| compound | symmetry | case | functional | remark | result |
|---|---|---|---|---|---|
| Co3NiCu2 (11-20) surface | #187 | 6.2 Å film | HSE06 | doubtful: the cells may be in different spin or electronic states, so their differences needn't come from the stated change | density of states within about 0.2 eV of the Fermi level 0.218 states/eV per atom; spin polarisation near the Fermi level -3.69 % |
| A15 Mo3Ge | - | Zn atom occupying a Ge lattice site (Zn_Ge), 1 in 8 | HISS | - | density of states within about 0.4 eV of the Fermi level 0.375 states/eV per atom |
| Cu3VS2Te2 | #35 | neutral Cu vacancy (Vac_Cu) (site 1 of 2), 32-atom cell, from the pure elements | r²SCAN+D3(BJ) | - | formation energy 0.98 eV |
| InAl2N3 (010) surface | #9 | 9.7 Å film | PBEsol | - | ionization potential 5.30 eV |
| La5CSe4 | #79 | Te atom occupying a Se lattice site (Te_Se), 1 in 12 | r²SCAN+SOC | - | density of states within about 0.4 eV of the Fermi level 0.465 states/eV per atom |
| L12 TiIr3 | - | Mo atom occupying an Ir lattice site (Mo_Ir), 1 in 24 | OFR2 | - | density of states within about 0.4 eV of the Fermi level 0.755 states/eV per atom |
| Mg3Cd3Zn2S8 | P-4 | neutral Zn vacancy (site 1 of 2), 32-atom cell | MS2 | - | net spin moment of the cell 2 μB; largest spin moment on one atom 0.285 μB |
| Sr2VPO7 | Cm | La substituting for Sr, 1 in 6 | DD-r²SCANH | - | calculated gap between filled and empty levels 3.032 eV; net spin moment of the cell 1 μB; largest spin moment on one atom 0.772 μB |
| La8GeTe4S3 | #166 | neutral S vacancy (V_S), 32-atom cell | r2SCAN | - | density of states within about 0.4 eV of the Fermi level 0.512 states/eV per atom |
| Nb2MoZn | P4/mmm | - | optB86b-vdW | - | density of states within about 0.2 eV of the Fermi level 0.515 states/eV per atom; mean Fermi velocity 4.167 10⁵ m/s |
| La2SbSe | #166 | - | PBEsol | - | formation energy -1.64 eV per atom |
| In2Al2PAs3 | #115 | Si atom occupying a P lattice site (Si_P), 1 in 4 | r2SCAN | doubtful | net spin moment of the cell 0.272 μB; largest spin moment on one atom 0.067 μB |
| Ir2CoPt (110) surface | #99 | 3.8 Å film | vdW-DF-C09 | - | calculated band gap 0.00 eV |
| HfTaSeTeS2 | #6 | - | r2SCAN | - | calculated band gap 0.00 eV |
| ScInN2 | #47 | - | r2SCAN | - | lattice constant a 3.247 Å; lattice constant b 4.584 Å; lattice constant c 9.678 Å |
| Ti6WCo5 | #71 | - | MACE-MPA-0 (machine-learned potential) | - | shear modulus (Hill average) 56.51 GPa; Young's modulus (Hill average) 153.4 GPa; Poisson's ratio (Hill average) 0.357; longitudinal speed of sound in a polycrystal 5.734 km/s; transverse speed of sound in a polycrystal 2.702 km/s; elastic Debye temperature 378.5 K |